First-principles data

- Si(001)-(2×1)-H surface with SB steps (unrebonded), reaction PH3(g) + H* → PH2* + H2(g) (exchange with a surface group; the two bonds swap partners) at a surface Si atom at a step's edge, 4.73 nm² slab cell: ωB97M-V//r²SCAN+rVV10 with a CCSD(T) cluster correction (remark: not checked against measurements) activation energy from the adsorbed state 2.60 eV, ΔE‡ measured from the infinitely separated reactants 2.34 eV, activation energy of the reverse reaction starting from the adsorbed products 2.48 eV, overall activation energy, largest rise from any state to a later one, with desorption included 2.60 eV
- hydroxylated α-cristobalite SiO2(101) with 4.9 single silanols per nm², etch step (*O)2SiF2 + HF(g) + HF(g) → (*O)SiF3 + *OH + HF(g) (HF breaking the Si-O back bond, with a second HF as the proton's relay; once the site has reacted with 1 HF), lateral cell area of 1.63 nm²: ωB97M-V//r²SCAN+rVV10 (remark: r2SCAN+rVV10 missed its lab check on barriers; a higher saddle may lie on the way) activation energy from the adsorbed state 1.49 eV, relative energy of the transition state, with the separated reactants as zero 0.26 eV, E_a,rev (from the adsorbed products) 1.07 eV